Computed values

| Compound | Case | Method | Remark | Result |
|---|---|---|---|---|
| anatase TiO₂ (001) (bulk I41/amd, free-standing slab, 2 cation layers) | clean slab | r2SCAN+rVV10 | not checked against measurements | cation layer 1–2 spacing (surface layer = 1, avg. of both sides) 2.256 angstrom |
| N on O's site in a stack of amorphous HfO2 and amorphous SiO2 between TiN(001) electrodes with 1.7 more O per nm² | interface 2 (electrode/a-SiO₂), 2.1 Å from the electrode's outer plane, site bound to 1 Si + 1 Ti, 8.6×10¹³ /cm² | LAK | one site in one model; not checked against measurements | defect formation energy at the electrode Fermi level, referenced to N₂ and O₂ molecules 3.74 eV |
| α-cristobalite SiO₂(101) surface with a single-silanol density of 4.9 nm⁻² | reaction O-TaCl4* + BH3 → O-TaHCl3* + BH2Cl (ligand swap with a co-reactant; following O-H* + TaCl5 → O-TaCl4* + HCl; the grafted Ta is bonded to one O and one OH of the surface), in-plane supercell area 1.63 nm² | ωB97M-V//r2SCAN+rVV10 | not checked against measurements | binding energy before reaction (negative if bound) -0.78 eV; reaction energy from separated reactants to separated products 0.49 eV; reaction energy from separated reactants to separated products, best site found 0.30 eV; energy of the adsorbed products relative to the separated reactants, before desorption -0.20 eV; desorption energy of the gaseous product 0.69 eV |
| vacancy-compensated Gd-doped Pca2₁ Hf₀.₅Zr₀.₅O₂, Gd on 6.25% of cation sites and vacancies on 1.56% of O sites | coherent with the (001) plane of the polar phase at -2% biaxial strain, in its own most stable orientation, one SQS supercell (Hf₁₅Zr₁₅Gd₂O₆₃) | HSE06 on r2SCAN+rVV10 geometries | not checked against measurements; 4f levels left out | highest occupied energy level vs. that of the ferroelectric Pca2_1 film, aligned on the anions -0.07 eV; lowest unoccupied level relative to that of the polar Pca21 film, aligned at the anions -0.04 eV |
| gas-phase silyl group transfer between WF₆ and SiHCl₃ producing W(SiCl₃)F₅ and HF | - | ωB97X-D3(BJ) | - | entropy of activation at 298 K with respect to the free reactants (singlet channel, 1 bar standard state) -155.0 J/(mol K); change in zero-point energy on going from the free reactants to the singlet transition state -3.7 kJ/mol |
| Mn impurity at the Σ9 (114)[11̄0] symmetric tilt grain boundary in face-centered cubic Rh | solute coverage of one atom per 1.23 nm² | RPBE | the same calculation in r2SCAN missed its lab check | solute segregation energy to the lowest-energy site from a substitutional site in bulk Rh (negative if bound) -0.20 eV |
| [Ni(NH₃)(H₂O)₅]²⁺ dissolved in water | octahedral coordination, spin triplet | ωB97M-V/SMD//B3LYP-D4 with no outer waters | - | IAO partial charge of Ni 1.39 e; intrinsic atomic orbital charge on the ammonia ligand 0.15 e; mean IAO fragment charge per aquo ligand 0.09 e; most positive H atomic charge (IAO) 0.434 e; Ni spin population 1.77 |
| surface-bound Ru(CH₃C(CH₂)CH₃)Cl₃ on RuAl(100) with aluminum termination | - | rev-vdW-DF2 | this method missed its lab check | formation energy referenced to solid Ru and gas-phase CH₄, HCl and H₂ -1.49 eV |
| non-crystalline Al₂O₃ with 7.2 surface OH groups per square nanometer | reaction O-[C3H9Si]* + HfCl4 → O-HfCl3* + [C3H9Si]Cl at a full inhibitor layer of (dimethylamino)trimethylsilane (bound by SiMe3(NMe2) + H* → SiC3H9* + C2H7N; 2.7 per nm²), 1.11 nm² supercell, gas pressure 10 Pa | transition-state theory on rev-vdW-DF2//r2SCAN+rVV10 | not checked against measurements; one patch of a glass that a learned potential made; the slab has a lower form; with estimated vibrations | log10 of the rate constant from the adsorbed state in s⁻¹ at 250 °C 2.0 |
| a-InGaZnO (In:Ga:Zn = 1:1:2) | Ga atom (bonded to 4 O at 1.81 to 1.94 Å), quenched sample no. 6, free of defects | HSE06 on r2SCAN geometries | such values missed their lab check; a learned potential made the glass; the sign means little, as η is near 1 | ⁷¹Ga quadrupolar coupling constant C_Q 21.8 MHz |
| process H₂CS(g) + e⁻ → CH₂(g) + S⁺(g) + 2e⁻ | - | ωB97M-V//ωB97X-D3(BJ) | not checked against measurements | thermochemical reaction threshold ΔE(0 K) 16.04 eV |
| an isolated pair of neutral Sc and Ba atoms | lowest electronic state found, the interaction energy over the bare nuclei's repulsion | scalar-relativistic r2SCAN | not checked against measurements | screening function at an interatomic distance of 0.6 Å 0.0378; screening function at an interatomic distance of 0.7 Å 0.0262; screening function at an interatomic distance of 0.8 Å 0.0191; screening function at an interatomic distance of 0.9 Å 0.0143; screening function at an interatomic distance of 1 Å 0.0107; screening function at an interatomic distance of 1.1 Å 0.00787 |